{"formula": "the Rh adatom on Al/Rh-terminated CsCl-type RhAl(211)", "case": "ideal cut", "xc": "r2SCAN meta-GGA", "remark": "not checked against measurements; uses lower magnetic states in which it wasn't relaxed; this ideal face wouldn't be stable in equilibrium", "effective formation energy at 300 °C relative to the stoichiometric bulk crystal [eV]": 1.15}
{"formula": "AlZr", "sg": "Cmcm", "case": "native Zr interstitial", "xc": "RPBE", "remark": "not checked against measurements; its lowest form is Zr on Al's site plus Al interstitial", "E_f,eff (300 °C, stoichiometric composition) [eV]": 3.31, "binding energy (Zr on Al's site and Al interstitial, positive if bound) [eV]": 0.41}
{"formula": "TaSi2", "sg": "P6222", "case": "paired Ta and Si vacancies", "xc": "RPBE", "remark": "the same calculation in r2SCAN missed its lab check on diffusion in compounds", "E_f,eff (300 °C, stoichiometric composition) [eV]": 3.53}
{"formula": "Al vacancy on the Al-terminated (111) surface of CsCl-type RuAl", "case": "bulk-truncated surface, most stable termination", "xc": "RPBE", "remark": "not checked against measurements; this ideal face wouldn't be stable in equilibrium; uses lower magnetic states in which it wasn't relaxed", "effective formation energy at 300 °C relative to the stoichiometric bulk crystal [eV]": 0.31}
{"formula": "Zr2Si", "sg": "I4/mcm", "case": "Zr on Si's site paired with one Si vacancy", "xc": "DFT (PBEsol)", "remark": "the same calculation in r2SCAN missed its lab check on diffusion in compounds", "E_f,eff (300 °C, stoichiometric composition) [eV]": 4.91}
{"formula": "lanthanum vacancy defect at the (112)-oriented surface of ThSi2-type LaSi2 terminated by silicon atoms", "case": "bulk-truncated surface, most stable termination", "xc": "RPBE", "remark": "not checked against measurements; this ideal face wouldn't be stable in equilibrium", "effective formation energy at 300 °C relative to the stoichiometric bulk crystal [eV]": 0.40}
{"formula": "Ca adatom on the Ca/Si-terminated (001) surface of CrB-type CaSi", "case": "unreconstructed surface", "xc": "DFT (PBEsol)", "remark": "not checked against measurements; this ideal face wouldn't be stable in equilibrium", "effective formation energy at 300 °C relative to the stoichiometric bulk crystal [eV]": 0.47}
{"formula": "Al vacancy on Al-terminated D513 Ni2Al3(0001)", "case": "bulk-truncated surface, most stable termination", "xc": "DFT (PBEsol)", "remark": "not checked against measurements; this ideal face wouldn't be stable in equilibrium", "effective formation energy at 300 °C relative to the stoichiometric bulk crystal [eV]": 1.61}
{"formula": "HfSi", "sg": "Pnma", "case": "Hf vacancy", "xc": "RPBE", "remark": "the same calculation in r2SCAN missed its lab check on diffusion in compounds", "E_f,eff (300 °C, stoichiometric composition) [eV]": 2.00}
{"formula": "Mo3Si", "sg": "Pm-3n", "case": "molybdenum-on-silicon-site plus silicon monovacancy pair", "xc": "r2SCAN meta-GGA", "remark": "this method missed its lab check on diffusion in compounds", "E_f,eff (300 °C, stoichiometric composition) [eV]": 4.94}
{"formula": "the Si vacancy on Ni/Si-terminated δ-Ni2Si(001)", "case": "ideal cut, lowest-energy termination", "xc": "RPBE", "remark": "not checked against measurements; its lowest form is Si vacancy plus Ni vacancy plus Ni adatom; a lower form of the defect may exist; may not be converged with the cell's size; this ideal face wouldn't be stable in equilibrium", "effective formation energy at 300 °C relative to the stoichiometric bulk crystal [eV]": -0.21}
{"formula": "Al2Pt", "sg": "Fm-3m", "case": "platinum-on-aluminum-site plus aluminum monovacancy pair", "xc": "DFT (PBEsol)", "remark": "the same calculation in r2SCAN missed its lab check on diffusion in compounds; its lowest form is 2 × Al vacancy plus Pt interstitial", "E_f,eff (300 °C, stoichiometric composition) [eV]": 4.11}
{"formula": "Al3Zr4", "sg": "P6/mmm", "case": "zirconium-on-aluminum-site plus aluminum monovacancy pair", "xc": "DFT (PBEsol)", "remark": "the same calculation in r2SCAN missed its lab check on diffusion in compounds", "E_f,eff (300 °C, stoichiometric composition) [eV]": 2.55}
{"formula": "Si adatom on RuSi(211) (CsCl-type, Ru/Si-terminated)", "case": "unreconstructed surface", "xc": "RPBE", "remark": "not checked against measurements; this ideal face wouldn't be stable in equilibrium", "effective formation energy at 300 °C relative to the stoichiometric bulk crystal [eV]": -0.70}
{"formula": "Al surface vacancy on Al/Sc-terminated L1_2-Al3Sc(211)", "case": "bulk-truncated surface, most stable termination", "xc": "r2SCAN meta-GGA", "remark": "not checked against measurements; uses lower magnetic states in which it wasn't relaxed", "effective formation energy at 300 °C relative to the stoichiometric bulk crystal [eV]": 0.73}
{"formula": "Ti adatom on the Si-terminated (100) surface of FeB-type TiSi", "case": "bulk-truncated surface, most stable termination", "xc": "RPBE", "remark": "not checked against measurements; uses lower magnetic states in which it wasn't relaxed; this ideal face wouldn't be stable in equilibrium", "effective formation energy at 300 °C relative to the stoichiometric bulk crystal [eV]": -0.13}
{"formula": "extra Al atom adsorbed on the terminating Al layer of Os2Al3-type Ru2Al3(101)", "case": "bulk-truncated surface, most stable termination", "xc": "DFT (PBEsol)", "remark": "not checked against measurements; this ideal face wouldn't be stable in equilibrium; uses lower magnetic states in which it wasn't relaxed", "effective formation energy at 300 °C relative to the stoichiometric bulk crystal [eV]": -0.25}
{"formula": "NbAl3", "sg": "I4/mmm", "case": "niobium-on-aluminum-site plus aluminum monovacancy pair, Al3Ti-type structure", "xc": "RPBE", "remark": "the same calculation in r2SCAN missed its lab check on diffusion in compounds; uses lower magnetic states in which it wasn't relaxed", "E_f,eff (300 °C, stoichiometric composition) [eV]": 3.03}
{"formula": "the Si vacancy on Si-terminated C49 HfSi2(021)", "case": "top atoms shifted to the lowest form found in the cut's own cell", "xc": "DFT (PBEsol)", "remark": "not checked against measurements", "effective formation energy at 300 °C relative to the stoichiometric bulk crystal [eV]": 0.82}
{"formula": "the Ni vacancy on Ni/Si-terminated fluorite NiSi2(110)", "case": "ideal cut", "xc": "DFT (PBEsol)", "remark": "not checked against measurements; its lowest form is Si vacancy plus Si on Ni's site; which defect holds an off-stoichiometry is unsure; this ideal face wouldn't be stable in equilibrium", "effective formation energy at 300 °C relative to the stoichiometric bulk crystal [eV]": 0.19}
{"formula": "single Pd vacancy at the mixed Pd/Si-terminated Pd2Si(10-10) surface (Fe2P type)", "case": "bulk-truncated surface, most stable termination", "xc": "RPBE", "remark": "not checked against measurements; the crystal distorts easily, so it may depend on the cell", "effective formation energy at 300 °C relative to the stoichiometric bulk crystal [eV]": 0.29}
{"formula": "CaAl4", "sg": "I4/mmm", "case": "calcium-on-aluminum-site plus aluminum monovacancy pair", "xc": "DFT (PBEsol)", "remark": "the same calculation in r2SCAN missed its lab check on diffusion in compounds", "E_f,eff (300 °C, stoichiometric composition) [eV]": 2.06}
{"formula": "the Si adatom on Os/Si-terminated CsCl-type OsSi(110)", "case": "ideal cut", "xc": "RPBE", "remark": "not checked against measurements; this ideal face wouldn't be stable in equilibrium", "effective formation energy at 300 °C relative to the stoichiometric bulk crystal [eV]": 0.13}
{"formula": "Al3Ta", "sg": "I4/mmm", "case": "Al-Ta divacancy, D022 structure", "xc": "RPBE", "remark": "the same calculation in r2SCAN missed its lab check on diffusion in compounds", "E_f,eff (300 °C, stoichiometric composition) [eV]": 2.42}
{"formula": "Al monovacancy on C2/m Al8Mo3(001) with Al termination", "case": "ideally truncated crystal, lowest-energy surface termination, cell angle beta of 101 degrees", "xc": "DFT (PBEsol)", "remark": "not checked against measurements; uses lower magnetic states in which it wasn't relaxed", "effective formation energy at 300 °C relative to the stoichiometric bulk crystal [eV]": 0.43}
{"formula": "Rh2Si", "sg": "Pnma", "case": "Rh-Si divacancy", "xc": "r2SCAN meta-GGA", "remark": "this method missed its lab check on diffusion in compounds", "E_f,eff (300 °C, stoichiometric composition) [eV]": 2.72}
{"formula": "Al2Cu", "sg": "I4/mcm", "case": "paired Cu and Al vacancies", "xc": "DFT (PBEsol)", "remark": "the same calculation in r2SCAN missed its lab check on diffusion in compounds", "E_f,eff (300 °C, stoichiometric composition) [eV]": 2.13}
{"formula": "LuSi", "sg": "Cmcm", "case": "lutetium-on-silicon-site plus silicon monovacancy pair", "xc": "r2SCAN meta-GGA", "remark": "this method missed its lab check on diffusion in compounds", "E_f,eff (300 °C, stoichiometric composition) [eV]": 5.13}
{"formula": "the Al vacancy on Al/Mo-terminated A15 Mo3Al(211)", "case": "ideal cut, lowest-energy termination", "xc": "DFT (PBEsol)", "remark": "not checked against measurements; its lowest form is Mo vacancy plus Mo on Al's site; this ideal face wouldn't be stable in equilibrium", "effective formation energy at 300 °C relative to the stoichiometric bulk crystal [eV]": 1.60}
{"formula": "V adatom on the Al-terminated (101) surface of tetragonal Al3V (Strukturbericht D0_22)", "case": "bulk-truncated surface, most stable termination", "xc": "DFT (PBEsol)", "remark": "not checked against measurements; its lowest form is V on Al's site plus Al adatom; uses lower magnetic states in which it wasn't relaxed; this ideal face wouldn't be stable in equilibrium", "effective formation energy at 300 °C relative to the stoichiometric bulk crystal [eV]": 0.29}
{"formula": "YAl2", "sg": "Fd-3m", "case": "native Y interstitial", "xc": "r2SCAN meta-GGA", "remark": "not checked against measurements; its lowest form is Y on Al's site plus Al interstitial", "E_f,eff (300 °C, stoichiometric composition) [eV]": 5.09, "binding energy (Y on Al's site and Al interstitial, positive if bound) [eV]": 0.88}
{"formula": "osmium vacancy defect at the (111)-oriented surface of CsCl-type OsAl terminated by aluminum atoms", "case": "bulk-truncated surface, most stable termination", "xc": "r2SCAN meta-GGA", "remark": "not checked against measurements; may depend on the cell's size; uses lower magnetic states in which it wasn't relaxed; this ideal face wouldn't be stable in equilibrium", "effective formation energy at 300 °C relative to the stoichiometric bulk crystal [eV]": -0.95}